Calculated properties

hexagonal LiPdGa (space group #189)
functional: DFT (r2SCAN)
E_form: -0.52 eV atom⁻¹

monoclinic Cs₂Hf₆O₁₃ (space group #12)
functional: DFT (r2SCAN)
E_form: -3.48 eV atom⁻¹

rhombohedral HfTiTa₃Nb₃ (space group #166)
functional: DFT (r2SCAN)
E_form: 0.06 eV atom⁻¹

Sr7LaPt2 (space group C2/m)
functional: DFT (r2SCAN)
E_form: -0.48 eV atom⁻¹

orthorhombic LiMgVO₄ (space group #74)
functional: r²SCAN+U
E_form: -2.67 eV atom⁻¹

kutnahorite (CaMn(CO₃)₂)
functional: r²SCAN+U
E_form: -2.19 eV atom⁻¹

rhombohedral V₂Mo₃ (space group #166)
functional: DFT (r2SCAN)
E_form: -0.14 eV atom⁻¹

rhombohedral Si₂Te₃ (space group #166)
functional: r²SCAN+D4
E_form: 0.07 eV atom⁻¹
measured: Si2Te3 (P-31c): formation enthalpy = -18.6 kcal/mol, or -0.161 eV/atom (298 K)

orthorhombic CsSnCl₃ (space group #33)
functional: r²SCAN+rVV10
E_form: -1.71 eV atom⁻¹

orthorhombic K₂SeS₄ (space group #62)
functional: DFT (r2SCAN)
E_form: -0.67 eV atom⁻¹

orthorhombic K₂Au₃ (space group #71)
functional: DFT (r2SCAN)
E_form: -0.37 eV atom⁻¹

orthorhombic RuOs₂B₆ (space group #59)
functional: DFT (r2SCAN)
E_form: -0.27 eV atom⁻¹

monoclinic KAsS₂ (space group #15)
functional: r²SCAN+rVV10
E_form: -0.74 eV atom⁻¹

rhombohedral InBO₂ (space group #161)
functional: DFT (r2SCAN)
E_form: -1.86 eV atom⁻¹

Mg5Pd5Sb (space group P3m1)
functional: r²SCAN+rVV10
E_form: -0.68 eV atom⁻¹

orthorhombic TaVRe (space group #74)
functional: DFT (r2SCAN)
E_form: -0.33 eV atom⁻¹

LiPd2Be13B2 (space group Amm2)
functional: DFT (r2SCAN)
E_form: -0.20 eV atom⁻¹

tetragonal Ba₂MgCd₃As₄ (space group #115)
functional: HSE06+D3
E_form: -0.83 eV atom⁻¹

orthorhombic K₂LiTaSe₂S₂ (space group #42)
functional: r²SCAN+rVV10
E_form: -1.34 eV atom⁻¹

ZnScSe (space group P4/nmm)
functional: DFT (r2SCAN)
E_form: -1.05 eV atom⁻¹

monoclinic Pb₃(AsO₄)₂ (space group #15), treated as non-magnetic
functional: DFT (r2SCAN)
E_form: -1.45 eV atom⁻¹
measured: Pb3(AsO4)2 (phase not stated): formation enthalpy = -1780.2 kJ/mol (single crystal, 298.15 K)

Sr3CaAl2Ir2SbAsO6 (space group P4mm)
functional: DFT (r2SCAN)
E_form: -2.38 eV atom⁻¹

hexagonal CoAl₆Si₂ (space group #189)
functional: DFT (r2SCAN)
E_form: -0.10 eV atom⁻¹

C15 LaRh₂ (space group #227)
functional: DFT (r2SCAN)
E_form: -0.73 eV atom⁻¹

tetragonal CuMg₂AlSe₄ (space group #121)
functional: DFT (r2SCAN)
E_form: -1.09 eV atom⁻¹

orthorhombic TiW₂Re (space group #51)
functional: DFT (r2SCAN)
E_form: -0.25 eV atom⁻¹

perovskite KMgH₃
functional: r²SCAN+rVV10
E_form: -0.38 eV atom⁻¹

NaMnSe2 (space group R-3m)
functional: DFT (r2SCAN)
E_form: -1.01 eV atom⁻¹

hexagonal HfBeB (space group #187)
functional: r²SCAN+rVV10
E_form: -0.67 eV atom⁻¹

orthorhombic SrThOs₄B₄ (space group #22)
functional: DFT (r2SCAN)
E_form: -0.43 eV atom⁻¹

trigonal SbTe (space group #164)
functional: rev-vdW-DF2
E_form: -0.10 eV atom⁻¹

trigonal Li₂LuCu₂Te₄ (space group #164)
functional: optB86b-vdW
E_form: -0.73 eV atom⁻¹